DFT results

formula & system & method & remark & adsorption energy (negative if bound) [eV] \\
\hline
Nb(OEt)5 adsorbed on α-cristobalite SiO2(101) with 4.9 single silanols per nm² & molecularly adsorbed at 0.61 per nm² & HSE06-D3//r2SCAN+rVV10 & the same calculation in r2SCAN+rVV10 missed its lab check; counts from the monomer, though the vapour can be largely dimers & -1.50 \\